1. CoIr₂Ni (I4/mmm), Zn replacing Ni, 1 out of 8: r2SCAN meta-GGA mean density of states in a window of roughly ±0.4 eV centred on E_F 0.999 states/eV per atom, degree of spin polarisation around E_F 3.74 %, maximum local spin moment 2.250 μB
2. PSi₃Te₄Y₈ (R3̄m), neutral Te on the Si site, 32-atom host supercell: HSE06 hybrid DFT mean density of states in a window of roughly ±0.4 eV centred on E_F 0.242 states/eV per atom